First-principles data

compound  system  theory  remark  result
a free-standing (112) film of 8 cation layers cut from tetragonal (P42/nmc) HfO2  indexed on a 3.6 × 3.6 × 5.2 Å cell, 2×1 cell, bare  r2SCAN on r2SCAN+rVV10 geometries  not checked against measurements; it may have no barrier to the lower form; only metastable  surface energy σ (mean of both faces) 1.80 J m⁻²; energy with respect to the bulk monoclinic (P21/c) phase 657.3 meV per cation; abs(E_vac(top face) − E_vac(bottom face)) 0.00 eV
free-standing α-PbO2-type (Pbcn) SnO2(100) slab with 6 cation layers  planes indexed using lattice constants 4.7, 5.7, 5.2 Å, after adsorption of 2 HF on each face of the 30 Å² cell  r2SCAN on r2SCAN+rVV10 geometries  not checked against measurements  surface energy σ (mean of both faces, relative to the crystal and free HF at 0 K) -0.67 J m⁻²; excess energy over bulk rutile (space group P42/mnm) and isolated HF at 0 K -157.5 meV per cation; energy of the parent bulk crystal relative to bulk rutile (P42/mnm) 50.4 meV per cation; E_ads per HF on the clean slab (negative if exothermic) -2.417 eV